formula & symmetry & method & result \\
\hline
Fr3Bi2Cl9 & P-3m1 & r2SCAN+rVV10 & mean electron effective mass 0.67 m_e \\
Cs$_2$O$_7$Pu$_2$Sr & I4/mmm & r2SCAN shifted to the HSE06 gap & refractive index at 589 nm (across c) 2.11; refractive index at 589 nm (along c) 2.14 \\
orthorhombic disilver selenide & - & r2SCAN meta-GGA & permittivity at 633 nm (ε1) 16; permittivity at 633 nm (ε2) 6.1 \\
Fe2V2O7 & C2/m & r2SCAN+U & mean Bader basin volume (Fe) 10.1 Å³; mean Bader basin volume (V) 7.0 Å³; mean Bader basin volume (O) 14.4 Å³ \\
AlCa$_2$P$_3$Pt$_7$ & I$\bar{4}$m2 & r2SCAN meta-GGA & states at the Fermi level 0.30 per eV per atom \\
La4ScTe5 & I4/mmm & r2SCAN+rVV10 & colour CIELAB (L*) 49; colour CIELAB (a*) 6; colour CIELAB (b*) -5; colour CIELAB (C*) 8 \\
InRhRu$_2$Sc$_4$ & R$\bar{3}$m & r2SCAN meta-GGA & electrons per atom (filled shells, Sc 3d) 1.8; band centre from the Fermi level (filled shells, Sc 3d) -2.09 eV; electrons per atom (filled shells, Ru 4d) 7.5; band centre from the Fermi level (filled shells, Ru 4d) -1.98 eV; electrons per atom (filled shells, Rh 4d) 8.4; band centre from the Fermi level (filled shells, Rh 4d) -2.83 eV \\
As$_2$CaSrZn & Cmc2$_1$ & r2SCAN+rVV10 shifted to the HSE06 gap & refractive index at long wavelengths 3.01; electronic permittivity 9.05; refractive index at 589 nm 3.50; birefringence at long wavelengths 0.024; birefringence at 589 nm 0.178; onset of direct absorption at 1 per μm 1.52 eV \\